According to HISS+SOC, Ag1 In1 in Cmcm, no. 63 (remark: doubtful) has a ⟨vF⟩ of 12.92 10⁵ m/s.
At the MS-B86bl level, As1 Ba1 O6 Sr1 Y1 in F4̄3m, no. 216 shows an effective mass of electrons of 0.52 m0.
According to PET-OMAD-S (machine-learned potential), Al1 Cu1 Mg2 S4 in I4̄, no. 82 has an E_f of -1.12 eV atom⁻¹.
According to HSE12s, As1 Ga3 P2 in Imm2, no. 44 (constrained to the Al₃P₂As lattice) has a calculated bandgap energy of 2.13 eV.
At the DFT (PBEsol) level, Ge1 Ni1 Si1 in Pmn2₁, no. 31 shows a θD from elastic constants of 440.7 K.
According to DFT (PBEsol), Ba1 La1 O5 Ti2 in P4/mmm, no. 123 has an E_f of -3.10 eV atom⁻¹.
According to DFT (r2SCAN), In5PAs3Sb in Imm2 has an E_f of -0.33 eV atom⁻¹.
According to DFT (r2SCAN), C3 Mo1 Si2 in I4̄m2, no. 119 has a volume per atom of 11.3 Å³/atom.
According to DFT (PBEsol), ordered In₀.₆Al₀.₄P in I4̄m2, no. 119 (+1% equibiaxial strain in (001)) has a strain energy of 1.442 meV atom⁻¹ and an average in-plane stress (tensile positive) of 0.983 GPa.
According to PET-OMat-S (machine-learned potential), LiNiH3 in Pm-3m has a modulus of rigidity (Hill average) of 63.87 GPa, an E_Hill of 156.5 GPa, an elastic modulus C11 of 213.6 GPa, an elastic modulus C12 of 35.32 GPa, an elastic modulus C44 of 50.97 GPa and a Poisson's ratio from the Hill-averaged bulk and shear moduli of 0.225.
At the HISS level, Al1 Ti1 W2 in P4₂/mmc, no. 131 shows a calculated bandgap energy of 0.00 eV.
At the PET-OMat-S+D3(BJ) (machine-learned potential) level, Au2 Ge1 Hg1 S2 Se2 in C2, no. 5 (remark: without LO-TO splitting) shows a highest Γ-point phonon frequency of 374 cm^-1.
At the optB88-vdW level, C1 Ti2 Zr1 in C2/m, no. 12 shows a calculated bandgap energy of 0.00 eV.
At the DFT (r2SCAN) level, Ag1 Li2 Na3 Sb2 in P3m1, no. 156 shows an effective mass of electrons of 0.09 m0.
According to DFT (r2SCAN), Au2 Cs2 Hg1 Te4 Zn1 in C222, no. 21 has an E_f of -0.64 eV atom⁻¹.
At the DFT (r2SCAN) level, Au4 V1 in I4/mmm, no. 139 shows a lattice parameter along the a axis of 2.853 Å, a c-axis length of 20.45 Å, a mass density of 16.75 g/cm^3, a mean nearest-neighbor separation of 2.784 Å, a shortest Au–neighbor distance in the first coordination shell of 2.739 Å and a largest Au–ligand distance in the first coordination shell of 2.973 Å.